rutile NbO2: calculated and measured properties

Lattice constant a. Calculations give 4.942 Å with DFT (r2SCAN), 4.921 Å with DFT (PBEsol), 4.887 Å with DFT-LDA and 4.961 Å with DFT (PBE). Experiment gives 4.82 Å (C4 (rutile type)) and 4.846 Å (rutile, high-temperature form).